Calculated properties

Calculations on ordered Ca4NPTe0.5Se0.5 [Amm2, No. 38] with MACE-MPA-0 (machine-learned potential) (remark: doubtful: the cell and its end members may not have kept one structure) yield an E_mix (ref. Ca4NPTe and Ca4NPSe, both Cmcm) of 1.881 meV per atom.